Simulation summary

zinc-blende InP in F-43m, Os on In's site, in its lowest form at each charge | HSE06 | isotropic principal value of the elastic dipole (positive if it expands the crystal) (charge +1, Fermi level at the valence band top) -6.5 eV